DFT results

NaCaBi [#194] by r2SCAN+rVV10 => net magnetic moment 0.00 μB/atom
LuAlGeO5 [Pbam] by r2SCAN => hole mass in the heaviest direction 5.45 mₑ, holes' distance to the next band at their edge 0.10 eV, electrons' least distance to the next band, among the states near their edge 1.02 eV
BaPbO₂ [#12] by r2SCAN+rVV10 => volume 19.8 Å³/atom
LiSb2O3I [P321] by r2SCAN+rVV10 => density 4.75 g/cm³, energy above competing phases -25 meV/atom, cohesive energy 3.93 eV/atom